Compound & Space group & Case & Theory & Remark & Result \\
\hline
BIn$_{2}$Sb$_{3}$ & I-4m2 & - & r2SCAN+SOC & - & density of states within about 0.2 eV of the Fermi level 0.091 states/eV per atom \\
CsAgCl2 & P4/nmm & (100) surface, 9.9 Å film & HSE06 & - & mean distance to the nearest neighbour 2.807 Å; distance between the film's outermost nuclei 7.985 Å; shortest distance between two atoms 2.505 Å \\
ZnTa2N4 & Fd-3m & C substituting for N, 1 in 32 & PBEsol & - & calculated widest gap near the Fermi level 0.596 eV; calculated gap between filled and empty levels 0.000 eV \\
Ag$_{3}$LiO$_{6}$Ru$_{2}$ & C2/m & Nb incorporated on the Ru sublattice, 1 in every 6 substituted & HSE06 & - & density of states within about 0.4 eV of the Fermi level 0.004 states/eV per atom; net spin moment of the cell 9 μB; largest spin moment on one atom 1.345 μB \\
Bi$_{2}$GeSe$_{4}$ & R-3m & neutral antisite Se on the Bi sublattice, 28-atom supercell, +0.8% in-plane biaxial strain, (0001)-oriented in the ordered crystal's frame & r2SCAN & - & density of states within about 0.4 eV of the Fermi level 0.391 states/eV per atom \\
Hg$_{7}$Mg$_{2}$S$_{6}$Se$_{4}$Zn & C2 & - & revPBE0 & doubtful: it includes the strain energy of another functional's geometry & energy of mixing from MgZn4S3Se2 and MgHg4S3Se2 in the I-4m2 structure 1.049 meV/atom \\
CoCu$_{2}$Ni$_{3}$ & P-3m1 & - & r2SCAN & - & calculated band gap 0.00 eV \\
NaRuBi2O6 & R3 & - & rev-vdW-DF2 & - & density of states within about 0.4 eV of the Fermi level 0.494 states/eV per atom \\
MoS$_{2}$Te$_{6}$W$_{3}$ & Pmm2 & neutral S vacancy, supercell size: 24 atoms, reference: pure elements & LDA & doubtful: it includes the strain energy of another functional's geometry & formation energy 3.97 eV \\
As$_{3}$Be$_{4}$Na & R-3m & neutral As vacancy (8-fold site), supercell size: 32 atoms, reference: pure elements & PBEsol+D3(BJ) & doubtful: it includes the strain energy of another functional's geometry & formation energy 2.54 eV \\
N$_{8}$Sc$_{5}$Ti$_{3}$ & R-3m & - & mBEEF & doubtful: it includes the strain energy of another functional's geometry & formation energy -1.99 eV per atom \\
VIr7 & Fm-3m & neutral V-on-Ir antisite (next to 10 Ir and 2 V), 32-atom cell & HSE06 & - & density of states within about 0.4 eV of the Fermi level 0.640 states/eV per atom \\
BaNb$_{4}$O$_{15}$Pb$_{2}$Sr$_{2}$ & P3m1 & - & mBEEF & doubtful: it includes the strain energy of another functional's geometry & formation energy -2.83 eV per atom \\
AlCoFeNi & F-43m & neutral antisite Ni on the Fe sublattice, 32-site supercell & r2SCAN & - & density of states within about 0.4 eV of the Fermi level 0.577 states/eV per atom; spin polarisation near the Fermi level -49.02 %; net spin moment of the cell 39.26 μB; largest spin moment on one atom 3.187 μB \\
In3AlP2SbAs & Cm & - & PBEsol & doubtful: the gap is so narrow that the bands may be inverted & hole mass (harmonic mean over directions) 0.095 m_e \\
Cu$_{2}$NiTi & P2$_{1}$/m & - & PBEsol & - & density of states within about 0.2 eV of the Fermi level 0.681 states/eV per atom; shear modulus (Hill average) 49.91 GPa; Young's modulus (Hill average) 136.2 GPa; Poisson's ratio (Hill average) 0.365; longitudinal speed of sound in a polycrystal 5.429 km/s; transverse speed of sound in a polycrystal 2.504 km/s \\
Si$_{2}$Ta$_{2}$Ti & P4/mbm & Ge incorporated on the Si sublattice, 1 in every 12 substituted & PBEsol & - & substitution energy 0.63 eV \\
(10-10) B$_{6}$V$_{2}$W surface & P6/mmm & 4.5 Å thin film & PBEsol+DMFT & - & largest lasting moment of a d shell in the paramagnet 0.125 μB; largest instantaneous moment of a d shell 1.809 μB; mass enhancement of the quasiparticles 1.173 \\
(110) N$_{2}$NaTa surface & I-42d & 15.0 Å thin film & PBEsol & - & electron affinity 2.87 eV \\
Mo$_{3}$Te$_{8}$V & P-6m2 & Sb incorporated on the Te sublattice (site 3 of 4), 1 in every 24 substituted & optPBE-vdW & doubtful: the moment doesn't fit the electron count, so bands are partly filled on this k-mesh & calculated gap between filled and empty levels 0.000 eV \\
AuAg3In & R3m & Mg substituting for In, 1 in 7 & r2SCAN+rVV10 & doubtful & substitution energy -0.65 eV \\
Pd6BBi2 & Fm-3m & Sn substituting for Bi, 1 in 8 & MGGAC & - & density of states within about 0.4 eV of the Fermi level 0.523 states/eV per atom \\
Pb2CdSeTe2 & P-3m1 & - & r2SCAN & - & lattice constant a 4.434 Å; lattice constant c 10.82 Å \\
BaCuSr$_{2}$ & R3m & Sc incorporated on the Sr sublattice (site 1 of 2), 1 in every 14 substituted & r2SCAN & - & lattice constant a 4.430 Å; lattice constant c 32.18 Å; mean distance from the doped site to its 3 nearest neighbours 2.650 Å; change in volume per atom -2.998 % \\
tetragonal FeUAs$_2$ & P4/nmm & - & LDA & - & magnetic moment 0.00 μB per atom \\
MgY2Sc & P4mm & neutral Y vacancy (next to 4 Sc and 8 Y), 32-atom cell & OFR2 & - & density of states within about 0.4 eV of the Fermi level 1.448 states/eV per atom \\
Nb2W2Mo3 & C2/m & (001) surface, 14.1 Å film & SG4 & doubtful: it includes the strain energy of another functional's geometry & surface energy 3.73 J/m² \\
In3Ga2P2Sb3 & R3m & - & r2SCAN & - & formation energy -0.21 eV per atom \\
(001) AsGaNa surface & C2/m & 14.2 Å thin film & rVV10 & doubtful: it includes the strain energy of another functional's geometry & surface energy 0.33 J/m² \\
Sb2TeSe2 & C2/m & - & r2SCAN+rVV10 & doubtful: it includes the strain energy of another functional's geometry & formation energy -0.24 eV per atom \\
SrAu4Sn & F-43m & - & MS-B86bl & - & calculated gap between filled and empty levels 0.000 eV \\
Fe6Ga & R-3m & (0001) surface, 5.7 Å film & HSE06 & - & calculated band gap 0.00 eV \\